First-principles data

DFT (r2SCAN) run on Ti2AlC [P63/mmc], vacancy-mediated Na diffusion, replacing aluminum, with an aluminum-site vacancy as its partner (remark: this method missed its lab check; a structure wasn't relaxed in its final electronic state; diffusion in real samples may be far faster) finished: Ea for diffusion, equilibrium cv, vs. bulk Al = 3.79 eV
optB86b-vdW on r2SCAN geometries run on OsAl [Pm-3m], vacancy-mediated Si diffusion, substitutional on the Al site, paired with an Al vacancy, chemical potentials limited by the elemental phases or spontaneous vacancy formation, competing compounds neglected (remark: the same calculation in r2SCAN missed its lab check; an upper bound; diffusion in real samples may be far faster) finished: Ea for diffusion, equilibrium cv, Os-rich = 5.69 eV, Ea for diffusion, equilibrium cv, Al-rich = 6.43 eV
DFT (r2SCAN) run on W2C [P-31m], vacancy-mediated Ga diffusion, substitutional on the W site, paired with a W vacancy, chemical potentials limited by the elemental phases or spontaneous vacancy formation, competing compounds neglected (remark: this method missed its lab check; diffusion in real samples may be far faster) finished: Ea for diffusion, equilibrium cv, W-rich = 3.86 eV, Ea for diffusion, equilibrium cv, C-rich = 3.82 eV
RPBE on r2SCAN geometries run on RuSi [Pm-3m], vacancy-mediated Sn diffusion, substitutional on the Si site, paired with a Si vacancy, chemical potentials limited by the elemental phases or spontaneous vacancy formation, competing compounds neglected (remark: the same calculation in r2SCAN missed its lab check; diffusion in real samples may be far faster) finished: Ea for diffusion, equilibrium cv, Ru-rich = 1.99 eV, Ea for diffusion, equilibrium cv, Si-rich = 2.46 eV
RPBE on r2SCAN geometries run on TiSi2 [Fddd], vacancy-mediated Ca diffusion, substitutional on the Si site, paired with a Si vacancy, a < b < c setting, chemical potentials limited by the elemental phases or spontaneous vacancy formation, competing compounds neglected (remark: the same calculation in r2SCAN missed its lab check; diffusion in real samples may be far faster) finished: Ea for diffusion, equilibrium cv, Ti-rich = 1.91 eV, Ea for diffusion, equilibrium cv, Si-rich = 2.68 eV
DFT (r2SCAN) run on AuAl2 [Fm-3m], Be migration by the vacancy mechanism, on Al's site, paired with a vacancy of Al, rich limits set by the pure elements or spontaneous vacancies, ignoring other compounds (remark: this method missed its lab check; diffusion in real samples may be far faster) finished: Ea for diffusion, equilibrium cv, Au-rich = 2.28 eV, Ea for diffusion, equilibrium cv, Al-rich = 3.01 eV
optB86b-vdW on r2SCAN geometries run on Ni2Si [Pnma], vacancy-mediated K diffusion, substitutional on the Ni site, paired with a Ni vacancy, b < a < c setting, chemical potentials limited by the elemental phases or spontaneous vacancy formation, competing compounds neglected (remark: the same calculation in r2SCAN missed its lab check; an upper bound; diffusion in real samples may be far faster) finished: Ea for diffusion, equilibrium cv, Ni-rich = 2.18 eV, Ea for diffusion, equilibrium cv, Si-rich = 1.37 eV
PBEsol on r2SCAN geometries run on VN [P-6m2], vacancy-mediated Nb diffusion, substitutional on the V site, paired with a V vacancy, chemical potentials limited by the elemental phases or spontaneous vacancy formation, competing compounds neglected (remark: the same calculation in r2SCAN missed its lab check; diffusion in real samples may be far faster) finished: Ea for diffusion, equilibrium cv, V-rich = 7.20 eV, Ea for diffusion, equilibrium cv, N-rich = 4.45 eV
RPBE on r2SCAN geometries run on RuAl [Pm-3m], vacancy-mediated Cd diffusion, substitutional on the Ru site, paired with a Ru vacancy, chemical potentials limited by the elemental phases or spontaneous vacancy formation, competing compounds neglected (remark: the same calculation in r2SCAN missed its lab check; an upper bound; diffusion in real samples may be far faster) finished: Ea for diffusion, equilibrium cv, Ru-rich = 3.62 eV, Ea for diffusion, equilibrium cv, Al-rich = 2.35 eV
RPBE on r2SCAN geometries run on W [Pm-3n], vacancy-mediated Si diffusion, replacing tungsten, with a tungsten-site vacancy as its partner (remark: the same calculation in r2SCAN missed its lab check on differences between solutes) finished: intrinsic diffusion activation energy (equilibrium vacancies) = 5.73 eV, Q at fixed vacancy concentration = 2.26 eV
DFT (r2SCAN) run on Zr [P63/mmc], vacancy-mediated Os diffusion, replacing zirconium, with a zirconium-site vacancy as its partner (remark: this method missed its lab check on differences between solutes) finished: intrinsic diffusion activation energy (equilibrium vacancies) = 3.12 eV, Q at fixed vacancy concentration = 0.83 eV
PBEsol on r2SCAN geometries run on ScAl [Pm-3m], vacancy-mediated W diffusion, W_Sc + V_Sc start, lowest-energy pair with W on the Al site, rich limits from the elemental phases or spontaneous vacancy formation, competing phases ignored (remark: the same calculation in r2SCAN missed its lab check; diffusion in real samples may be far faster) finished: Ea for diffusion, equilibrium cv, Sc-rich = 2.56 eV, Ea for diffusion, equilibrium cv, Al-rich = 1.63 eV
optB86b-vdW on r2SCAN geometries run on ZrB2 [P6/mmm], Pt migration by the vacancy mechanism, on Zr's site, paired with a vacancy of Zr, rich limits set by the pure elements or spontaneous vacancies, ignoring other compounds (remark: the same calculation in r2SCAN missed its lab check; may not be converged with the cell's size; an upper bound; diffusion in real samples may be far faster) finished: Ea for diffusion, equilibrium cv, Zr-rich = 9.39 eV, Ea for diffusion, equilibrium cv, B-rich = 6.23 eV
PBEsol on r2SCAN geometries run on HfN [Fm-3m], vacancy-mediated Sn diffusion, substitutional on the Hf site, paired with a Hf vacancy, chemical potentials limited by the elemental phases or spontaneous vacancy formation, competing compounds neglected (remark: the same calculation in r2SCAN missed its lab check; diffusion in real samples may be far faster) finished: Ea for diffusion, equilibrium cv, Hf-rich = 5.91 eV, Ea for diffusion, equilibrium cv, N-rich = 4.01 eV
optB86b-vdW on r2SCAN geometries run on Mo3Si [Pm-3n], vacancy-mediated Sn diffusion, substitutional on the Mo site, paired with a Mo vacancy, chemical potentials limited by the elemental phases or spontaneous vacancy formation, competing compounds neglected (remark: the same calculation in r2SCAN missed its lab check; an upper bound; diffusion in real samples may be far faster) finished: Ea for diffusion, equilibrium cv, Mo-rich = 3.88 eV, Ea for diffusion, equilibrium cv, Si-rich = 3.48 eV
DFT (r2SCAN) run on NbAl3 [I4/mmm], vacancy-mediated In diffusion, substitutional on the Al site, paired with an Al vacancy, chemical potentials limited by the elemental phases or spontaneous vacancy formation, competing compounds neglected (remark: this method missed its lab check; diffusion in real samples may be far faster) finished: Ea for diffusion, equilibrium cv, Nb-rich = 2.66 eV, Ea for diffusion, equilibrium cv, Al-rich = 3.30 eV
RPBE on r2SCAN geometries run on TiB2 [P6/mmm], vacancy-mediated Rh diffusion, substitutional on the Ti site, paired with a Ti vacancy, chemical potentials limited by the elemental phases or spontaneous vacancy formation, competing compounds neglected (remark: the same calculation in r2SCAN missed its lab check; may not be converged with the cell's size; diffusion in real samples may be far faster) finished: Ea for diffusion, equilibrium cv, Ti-rich = 9.51 eV, Ea for diffusion, equilibrium cv, B-rich = 6.40 eV
RPBE on r2SCAN geometries run on HfC [Fm-3m], vacancy-mediated Ga diffusion, substitutional on the C site, paired with a C vacancy, chemical potentials limited by the elemental phases or spontaneous vacancy formation, competing compounds neglected (remark: the same calculation in r2SCAN missed its lab check; diffusion in real samples may be far faster) finished: Ea for diffusion, equilibrium cv, Hf-rich = 2.96 eV, Ea for diffusion, equilibrium cv, C-rich = 4.08 eV
RPBE on r2SCAN geometries run on TaC [Fm-3m], vacancy-mediated Sb diffusion, substitutional on the C site, paired with a C vacancy, chemical potentials limited by the elemental phases or spontaneous vacancy formation, competing compounds neglected (remark: the same calculation in r2SCAN missed its lab check; may not be converged with the cell's size; diffusion in real samples may be far faster) finished: Ea for diffusion, equilibrium cv, Ta-rich = 3.23 eV, Ea for diffusion, equilibrium cv, C-rich = 3.64 eV
RPBE on r2SCAN geometries run on NbSi2 [P6222], vacancy-mediated vanadium diffusion, substitutional on the Nb site, paired with a Nb vacancy, chemical potentials limited by the elemental phases or spontaneous vacancy formation, competing compounds neglected (remark: the same calculation in r2SCAN missed its lab check; an upper bound; diffusion in real samples may be far faster) finished: Ea for diffusion, equilibrium cv, Nb-rich = 8.20 eV, Ea for diffusion, equilibrium cv, Si-rich = 6.62 eV
RPBE on r2SCAN geometries run on TiTaN2 [I41/amd], Pt migration by the vacancy mechanism, an ordered alloy, on N's site, paired with a vacancy of N (remark: the same calculation in r2SCAN missed its lab check; diffusion in real samples may be far faster) finished: Q with thermal equilibrium vacancies (relative to N2) = 3.63 eV
PBEsol on r2SCAN geometries run on Al [Fm-3m], vacancy-mediated Mo diffusion, replacing aluminum, with an aluminum-site vacancy as its partner (remark: the same calculation in r2SCAN missed its lab check on differences between solutes) finished: intrinsic diffusion activation energy (equilibrium vacancies) = 2.96 eV, Q at fixed vacancy concentration = 2.27 eV
DFT (r2SCAN) run on WC [P-6m2], vacancy-mediated Ta diffusion, substitutional on the W site, paired with a W vacancy, chemical potentials limited by the elemental phases or spontaneous vacancy formation, competing compounds neglected (remark: this method missed its lab check; diffusion in real samples may be far faster) finished: Ea for diffusion, equilibrium cv, W-rich = 10.18 eV, Ea for diffusion, equilibrium cv, C-rich = 9.72 eV